Task: estimate the GGA-PBEsol result for Sc4Au3Zn (space group P4/mmm).
Answer: energy of formation -0.72 eV/atom

Q: What does r²SCAN give for La2Cu4GeSb3 (space group P-4m2)?
A: The energy of formation is -0.60 eV/atom.

Task: estimate the GGA-PBEsol result for AlGa4Sb3As2 (space group R3m).
Answer: energy of formation -0.17 eV/atom

Task: estimate the AM05 result for Tl2BaPb2Te4 (space group C2/m) (remark: doubtful: it includes the strain energy of another functional's geometry).
Answer: energy of formation -0.58 eV/atom

Task: estimate the r²SCAN result for CuSiP2 (space group I-42d).
Answer: energy of formation -0.18 eV/atom

Q: What does HSE give for Sr4CdS5 (space group I4/m)?
A: The energy of formation is -1.93 eV/atom.

Task: estimate the r²SCAN result for Zr4FeCu3 (space group Pmmm) (remark: doubtful: it includes the strain energy of another functional's geometry).
Answer: energy of formation -0.10 eV/atom

Q: What does rVV10 give for TiWS2Se2 (space group P-3m1)?
A: The energy of formation is -0.89 eV/atom.

Q: What does GAM give for Ta8BP3 (space group P422)?
A: The energy of formation is -0.80 eV/atom.

Q: What does GGA-PBEsol give for Pb3SiO5 (space group I4/mcm)?
A: The energy of formation is -1.62 eV/atom.

Experimentally, BaPb (Cmcm) has a formation enthalpy of -150 kJ/mol, or -0.7773 eV/atom.
Task: estimate the vdW-DF-C09 result for BaPb (space group P6_3/mmc).
Answer: energy of formation -0.45 eV/atom

Task: estimate the BEEF-vdW result for UCo2Ni2Sn (space group Imm2) (remark: doubtful: it includes the strain energy of another functional's geometry).
Answer: energy of formation -0.14 eV/atom

Q: What does PBEsol+D3(BJ) give for Sr2CuZn2Sb3 (space group P6_3/mmc) (remark: doubtful: it includes the strain energy of another functional's geometry)?
A: The energy of formation is -0.53 eV/atom.

Task: estimate the PET-OMat-S (machine-learned potential) result for HfZr2N (space group Cmc2_1).
Answer: energy of formation -0.96 eV/atom

Q: What does GGA-PBEsol give for La4Ni8AgHgSb6 (space group I-42m)?
A: The energy of formation is -0.65 eV/atom.

Task: estimate the DFT-LDA result for InGaSeTe (space group R3m) (remark: doubtful: it includes the strain energy of another functional's geometry).
Answer: energy of formation -0.32 eV/atom

Task: estimate the GGA-PBEsol result for VRe (space group Pm-3m).
Answer: energy of formation -0.35 eV/atom

Task: estimate the r²SCAN result for AgCuO2 (space group P2_1/c) (remark: doubtful).
Answer: energy of formation -0.51 eV/atom

Q: What does r²SCAN+rVV10 give for Ba3SrSn2O6 (space group P-3m1)?
A: The energy of formation is -2.54 eV/atom.

Task: estimate the r²SCAN result for Zn3CdHfO6 (space group R3m).
Answer: energy of formation -1.84 eV/atom

Q: What does MS-B86bl give for Li8Si (space group I4/mmm) (remark: doubtful: it includes the strain energy of another functional's geometry)?
A: The energy of formation is -0.08 eV/atom.

Q: What does MACE-MPA-0+D3(BJ) (machine-learned potential) give for MgGeO2 (space group I4mm)?
A: The energy of formation is -1.89 eV/atom.

Q: What does LAK give for HfTaZr2Ge2 (space group P4mm)?
A: The energy of formation is -0.35 eV/atom.

Q: What does r²SCAN+rVV10 give for AgAlS2 (space group Pna2_1) (remark: doubtful: it includes the strain energy of another functional's geometry)?
A: The energy of formation is -0.94 eV/atom.